DFT results

Ga3AlP4 (P-43m), La dopant on an Al site (La_Al), atomically ordered alloy by DFT (r2SCAN) -> shortest La–P separation, defect charge +1 2.72 angstrom, off-centre displacement of the La atom at charge +1 0.58 angstrom